Simulation summary

1. amorphous Hf61Nb39 oxide: r2SCAN+rVV10 (remark: a learned potential made the glass) density 7.200 g/cm3, tensile modulus 106 GPa, mean coordination of the cations 6.19, bond length averaged over all bonds 2.061 Å, per-atom formation energy -3.35 eV/atom
2. non-crystalline Hf0.9Al0.1OxNy (N/(N+O) = 0.5): r2SCAN+rVV10 (remark: a learned potential made the glass) density 9.507 g/cm3, tensile modulus 166 GPa, mean coordination of the cations 5.67, bond length averaged over all bonds 2.109 Å, per-atom formation energy -2.64 eV/atom